Calculated properties

| Formula | Space group | Method | Remark | Energy of mixing from Al2ZrN2 and Al2HfN2 in the R-3m structure [meV/atom] |
|---|---|---|---|---|
| Al$_4$HfN$_4$Zr | #10 | PET-OMat-S (machine-learned potential) | doubtful: it includes the strain energy of another functional's geometry | -1.055 |